Within MACE-MPA-0 (machine-learned potential), Li2PbGeTe3Se (space group Cm) is found to have a GH of 7.83 GPa, a Young's modulus (Voigt–Reuss–Hill average) of 20.46 GPa, a maximum zone-centre vibrational frequency of the computational cell of 293.2 1/cm, a Poisson's ratio (Hill) of 0.307, a longitudinal sound velocity vl (polycrystalline) of 2.326 km s⁻¹ and a S-wave velocity of the polycrystalline material of 1.228 km s⁻¹.
Ba2Ga4Se3STe4 (space group Pm) was studied in PET-MAD-S 1.6 (machine-learned potential), where its GH equals 15.60 GPa, its Young's modulus (Voigt–Reuss–Hill average) equals 39.21 GPa, its maximum zone-centre vibrational frequency of the computational cell equals 333.6 1/cm, its alloy formation enthalpy from the Cccm parent compounds BaGa2Se2Te2 and BaGa2S2Te2 equals 0.274 meV/atom, its Poisson's ratio (Hill) equals 0.257 and its longitudinal sound velocity vl (polycrystalline) equals 3.126 km s⁻¹.
Within SevenNet-l3i5 (machine-learned potential), Cs2ZnCl4F (space group P4/mmm) is found to have a GH of 7.41 GPa, a Young's modulus (Voigt–Reuss–Hill average) of 18.99 GPa, an elastic stiffness coefficient c11 of 19.30 GPa, an elastic stiffness coefficient c12 of 8.03 GPa, an elastic stiffness coefficient c13 of 12.88 GPa and an elastic stiffness coefficient c33 of 30.67 GPa.
InAlS3 (space group C2/m) was studied in MACE-MPA-0+D3(BJ) (machine-learned potential), where its GH equals 18.77 GPa, its Young's modulus (Voigt–Reuss–Hill average) equals 48.23 GPa and its Poisson's ratio (Hill) equals 0.284.
Ca3Mg2Cu2As4 (space group P-3m1) was studied in PET-OMat-S+D3(BJ) (machine-learned potential), where its GH equals 43.67 GPa, its Young's modulus (Voigt–Reuss–Hill average) equals 106.5 GPa, its elastic stiffness coefficient c11 equals 143.1 GPa, its elastic stiffness coefficient c12 equals 45.10 GPa, its elastic stiffness coefficient c13 equals 34.22 GPa and its elastic stiffness coefficient c33 equals 81.18 GPa.
TaTi2W2Mo (space group Amm2) was studied in PET-OMAD-S (machine-learned potential), where its GH equals 53.28 GPa, its Young's modulus (Voigt–Reuss–Hill average) equals 146.2 GPa, its Poisson's ratio (Hill) equals 0.372, its longitudinal sound velocity vl (polycrystalline) equals 4.516 km s⁻¹, its S-wave velocity of the polycrystalline material equals 2.038 km s⁻¹ and its Debye temperature from elastic wave velocities equals 271.7 K.
PbSn2S3 (space group P-3m1) was studied in r²SCAN, where its GH equals 33.02 GPa, its Young's modulus (Voigt–Reuss–Hill average) equals 83.15 GPa, its elastic stiffness coefficient c11 equals 98.90 GPa, its elastic stiffness coefficient c12 equals 29.86 GPa, its elastic stiffness coefficient c13 equals 43.50 GPa and its elastic stiffness coefficient c33 equals 85.92 GPa.
SrMg2Zn2 (space group I4/mmm) was studied in PET-MAD-S 1.6 (machine-learned potential), where its GH equals 16.24 GPa, its Young's modulus (Voigt–Reuss–Hill average) equals 42.48 GPa, its elastic stiffness coefficient c11 equals 44.13 GPa, its elastic stiffness coefficient c12 equals 32.67 GPa, its elastic stiffness coefficient c13 equals 31.44 GPa and its elastic stiffness coefficient c33 equals 52.95 GPa.
Within PET-OMat-S+D3(BJ) (machine-learned potential), Cu2SiS2Te (space group Imm2) is found to have a GH of 30.57 GPa, a Young's modulus (Voigt–Reuss–Hill average) of 81.07 GPa, a Poisson's ratio (Hill) of 0.326, a longitudinal sound velocity vl (polycrystalline) of 4.913 km s⁻¹, a S-wave velocity of the polycrystalline material of 2.496 km s⁻¹ and a Debye temperature from elastic wave velocities of 309.1 K.
FrRbTiCl6 (space group F-43m) was studied in GGA-PBEsol, where its GH equals 6.01 GPa, its Young's modulus (Voigt–Reuss–Hill average) equals 15.43 GPa, its elastic stiffness coefficient c11 equals 18.05 GPa, its elastic stiffness coefficient c12 equals 8.79 GPa and its elastic stiffness coefficient c44 equals 7.16 GPa.
Cd5HgS4Te2 (space group P3m1) was studied in GGA-PBEsol, where its GH equals 14.86 GPa, its Young's modulus (Voigt–Reuss–Hill average) equals 40.69 GPa, its elastic stiffness coefficient c11 equals 72.53 GPa, its elastic stiffness coefficient c12 equals 43.82 GPa, its elastic stiffness coefficient c13 equals 37.15 GPa and its elastic stiffness coefficient c33 equals 84.15 GPa.
Within PET-OMAD-S (machine-learned potential), In4PAsBi2 (space group P-42m) is found to have a GH of 17.38 GPa, a Young's modulus (Voigt–Reuss–Hill average) of 46.20 GPa, an elastic stiffness coefficient c11 of 59.92 GPa, an elastic stiffness coefficient c12 of 36.73 GPa, an elastic stiffness coefficient c13 of 37.48 GPa and an elastic stiffness coefficient c33 of 61.37 GPa.
In2TeS4 (space group I4/m) was studied in PET-OMAD-S (machine-learned potential), where its GH equals 16.68 GPa, its Young's modulus (Voigt–Reuss–Hill average) equals 39.57 GPa, its elastic stiffness coefficient c11 equals 41.80 GPa, its elastic stiffness coefficient c12 equals 0.34 GPa, its elastic stiffness coefficient c13 equals 9.88 GPa and its elastic stiffness coefficient c33 equals 78.94 GPa.
La3YSc4Sb4 (space group I4mm) was studied in SevenNet-l3i5 (machine-learned potential), where its GH equals 23.29 GPa, its Young's modulus (Voigt–Reuss–Hill average) equals 62.03 GPa, its maximum zone-centre vibrational frequency of the computational cell equals 213.1 1/cm, its alloy formation enthalpy from the P4/nmm parent compounds YScSb and LaScSb equals 8.986 meV/atom, its Poisson's ratio (Hill) equals 0.332 and its longitudinal sound velocity vl (polycrystalline) equals 4.009 km s⁻¹.
Within GGA-PBEsol, Ca3PdAl3Ge2 (space group P-62m) is found to have a GH of 49.77 GPa, a Young's modulus (Voigt–Reuss–Hill average) of 121.2 GPa, an elastic stiffness coefficient c11 of 121.3 GPa, an elastic stiffness coefficient c12 of 35.77 GPa, an elastic stiffness coefficient c13 of 50.04 GPa and an elastic stiffness coefficient c33 of 130.9 GPa.
Hf3SnS8 (space group P2) was studied in GGA-PBEsol, where its GH equals 37.79 GPa, its Young's modulus (Voigt–Reuss–Hill average) equals 97.64 GPa, its maximum zone-centre vibrational frequency of the computational cell equals 387.5 1/cm, its alloy formation enthalpy from the Pbcn parent compounds SnS2 and HfS2 equals 5.215 meV/atom, its Poisson's ratio (Hill) equals 0.292 and its longitudinal sound velocity vl (polycrystalline) equals 4.687 km s⁻¹.